DFT results

Calculations on CH3OH on I-precovered Mo(110) (6.2 I/nm²) (A = 1.12 nm²) with r²SCAN+rVV10//rev-vdW-DF2 (remark: the same calculation in rev-vdW-DF2 missed its lab check on clean surfaces) yield a binding energy to the surface (negative if bound) of -0.61 eV and a coverage-induced change in adsorption energy from the clean surface (positive if weaker) of 0.36 eV.
With rev-vdW-DF2, we obtain for O3 adsorbed on C2H5-precovered Ru(10-15) with 5.9 C2H5 per nm² (A = 1.35 nm²) (remark: this method missed its lab check on clean surfaces; includes a transfer of charge that depends on the cell, and is probably overstated; an adsorbed state may be short-lived; only a state on top of the layer, and a chemisorbed one may have been missed; it may split as it lands; the layer has a lower arrangement that the search missed; the search may have missed a lower arrangement of the layer) a binding energy to the surface (negative if bound) of -0.85 eV.
Calculations on adsorbed InCl3 on a bare monoclinic HfO2 (-111) surface (0.76 intact molecules per nm²) with rev-vdW-DF2//r²SCAN+rVV10 (remark: not checked against measurements; counts from the monomer, though the vapour can be largely dimers) yield a ΔE_ads (negative means binding) of -2.54 eV.